First-principles data

KSrLaWO6 (P42/nnm) was studied in HSE06, where its calculated E_gap equals 4.06 eV.
Ba7TiN6 (No. 60) was studied in HSE06, where its calculated E_gap equals 2.07 eV.